DFT results

crystal & symmetry & functional & mean ε2 over 800–2500 nm (interband only, no Drude term) \\
\hline
monoclinic IrRu$_2$ & Cm, No. 8 & DFT-r2SCAN & 47 \\
orthorhombic TiPt$_2$Si & Cmcm, No. 63 & DFT-r2SCAN & 22 \\
tetragonal Ag$_2$SrGe$_2$ & I4/mmm, No. 139 & DFT-r2SCAN & 15 \\
monoclinic TaTe$_3$ & P2$_1$/m, No. 11 & r2SCAN+rVV10 & 18 \\
Th2CoNiSi4 & Amm2 & DFT-r2SCAN & 38 \\
tetragonal GaZn$_2$Sc & P4/mmm, No. 123 & DFT-r2SCAN & 22 \\
monoclinic Al$_2$Ga$_4$Mg$_3$ & C2/m, No. 12 & DFT-r2SCAN & 37 \\
tetragonal Ni$_2$YGeP & I4mm, No. 107 & DFT-r2SCAN & 22 \\
trigonal Au$_6$CuCa$_2$ & P-3m1, No. 164 & DFT-r2SCAN & 37 \\
LuPtP & P-6m2 & DFT-r2SCAN & 13 \\
hexagonal AlPtZr & P-62m, No. 189 & DFT-r2SCAN & 33 \\
hexagonal InHf$_4$C$_2$Te & P-6m2, No. 187 & DFT-r2SCAN & 33 \\
tetragonal Pt$_6$Rh$_2$Mo & P4$_2$/mnm, No. 136 & DFT-r2SCAN & 86 \\
tetragonal Ga$_2$Pd$_5$Mg & I4/mmm, No. 139 & DFT-r2SCAN & 57 \\
tetragonal Ga$_2$Y & I4$_1$/amd, No. 141 & DFT-r2SCAN & 15 \\
monoclinic Zn$_4$Au$_2$Ag$_3$ & C2/m, No. 12 & DFT-r2SCAN & 21 \\